DFT results

HSE06-D3(BJ)//r2SCAN+rVV10 gives the reaction GeH4(g) → GeH3* + H* (dissociative adsorption) at two neighbouring atoms of a step's edge (bare Si and bare Si) on otherwise H-covered Si(001)-2×1 with unrebonded SB steps (4.73 nm² cell) (remark: r2SCAN+rVV10 missed its lab check on barriers; a spin crossing wasn't calculated) an activation barrier (from the adsorbed state) of 0.12 eV, a transition-state energy (relative to the separated reactants) of -0.22 eV, a reverse barrier of 2.37 eV and an overall barrier (largest rise from any state to a later one) of 0.12 eV.